Crystal, Space group, Method, Result
CeCoIn5, P4/mmm, r2SCAN meta-GGA, 5d orbital population per Ce atom (occupied states) 2.6; mean energy of the filled cerium 5d states measured from the Fermi level -2.44 eV; 4f orbital population per Ce atom (occupied states) 1.1; mean energy of the filled cerium 4f states measured from the Fermi level -0.49 eV; 3d orbital population per Co atom (occupied states) 7.9; mean energy of the filled cobalt 3d states measured from the Fermi level -1.61 eV
Ba3YSb3, C2/c, r²SCAN+rVV10, shear elastic modulus 20.8 GPa; Young's modulus E 52.1 GPa; Poisson ratio (ν) 0.25; mass density 5.33 g/cm³; bulk modulus 34.9 GPa; elastic anisotropy (universal index) 0.30